[r2SCAN+SOC] Sr5Cu3 (Fmmm, #69), neutral copper-site vacancy (V(Cu)) (8-fold site), 32-atom cell: density of states within about 0.4 eV of the Fermi energy = 0.717 states/eV per atom
[r2SCAN] SrCa3Pt (Pm-3m), neutral Sr-on-Pt antisite, 40-atom cell: density of states within about 0.4 eV of the Fermi energy = 0.686 states/eV per atom
[PBEsol] WRu4Al3 (I4/mmm, #139), neutral tungsten-site vacancy (V(W)), 32-atom cell: density of states within about 0.4 eV of the Fermi energy = 0.645 states/eV per atom
[HSE06] ordered Hf0.5Zr1.5N (Cmmm, #65), neutral hydrogen in an interstitial position (H(i)), 24-atom cell: density of states within about 0.4 eV of the Fermi energy = 0.314 states/eV per atom
[r2SCAN+SOC] Sc2ZrS3 (P63/mmc), Ti substituting for Zr, 1 in 6: density of states within about 0.4 eV of the Fermi energy = 0.465 states/eV per atom
[r2SCAN+SOC] cubic TiC, rhenium substituting for titanium (Re(Ti)), 1 in 16: density of states within about 0.4 eV of the Fermi energy = 0.251 states/eV per atom
[vdW-DF2] Mg3In (P63/mmc, #194): density of states within about 0.4 eV of the Fermi energy = 0.431 states/eV per atom
[r2SCAN+SOC] Pb2ZrNbO6 (R3m, #160), gallium substituting for lead (Ga(Pb)) (site 1 of 2), 1 in 8: density of states within about 0.4 eV of the Fermi energy = 0.398 states/eV per atom
[SOGGA] NiSnSb (R-3m, #166): density of states within about 0.4 eV of the Fermi energy = 0.501 states/eV per atom
[SCAN+rVV10] HfAsP (P4/nmm), Zr substituting for Hf, 1 in 8: density of states within about 0.4 eV of the Fermi energy = 0.299 states/eV per atom
[HSE06] TiRhAs (P31m, #157): density of states within about 0.4 eV of the Fermi energy = 0.436 states/eV per atom
[HSE06] Sc2IrAg (Fm-3m, #225), neutral scandium-site vacancy (V(Sc)), 32-atom cell: density of states within about 0.4 eV of the Fermi energy = 0.477 states/eV per atom
[r2SCAN] Zr4CN3 (P-1, #2), chlorine substituting for carbon (Cl(C)), 1 in 4: density of states within about 0.4 eV of the Fermi energy = 0.303 states/eV per atom
[r2SCAN] ordered Hf0.5Ti1.5Al (P-3m1, #164): density of states within about 0.4 eV of the Fermi energy = 0.920 states/eV per atom
[r2SCAN+rVV10] SnMoSe3Te (P3m1, #156), bismuth substituting for tellurium (Bi(Te)), 1 in 4: density of states within about 0.4 eV of the Fermi energy = 0.269 states/eV per atom
[HSE12s] ZrRhSn (P-62c, #190), lead substituting for tin (Pb(Sn)), 1 in 12: density of states within about 0.4 eV of the Fermi energy = 0.284 states/eV per atom
[HSE06] TaNiAl6 (C2, #5): density of states within about 0.4 eV of the Fermi energy = 0.243 states/eV per atom
[rMS-RPBEl] CaMgLa2 (P4/mmm, #123): density of states within about 0.4 eV of the Fermi energy = 1.168 states/eV per atom
[PBEsol] Ba2Pd4AuSb3 (P-4m2), neutral Pd vacancy (site 1 of 3), 30-atom cell: density of states within about 0.4 eV of the Fermi energy = 0.511 states/eV per atom
[HSE06] TiNbGaAl (Pmmm), Zn substituting for Al, 1 in 8: density of states within about 0.4 eV of the Fermi energy = 0.423 states/eV per atom
[LDA] ordered Sn0.5Ge0.5 (Cm, #8), neutral hydrogen in an interstitial position (H(i)), 36-atom cell: density of states within about 0.4 eV of the Fermi energy = 0.146 states/eV per atom
[vdW-DF-cx] HfTiSe3Te (P21/m), Sb substituting for Ti, 1 in 4 (remark: doubtful: the average over energy may be far from the value at the Fermi level itself, and can even change the other way): density of states within about 0.4 eV of the Fermi energy = 0.257 states/eV per atom
[PBEsol] Ba2RuRhGe2 (P-4m2), Ni substituting for Rh, 1 in 4: density of states within about 0.4 eV of the Fermi energy = 0.622 states/eV per atom
[PBEsol] La3Co2Ni4 (C2/m, #12), barium substituting for lanthanum (Ba(La)) (site 2 of 2), 1 in 9: density of states within about 0.4 eV of the Fermi energy = 0.908 states/eV per atom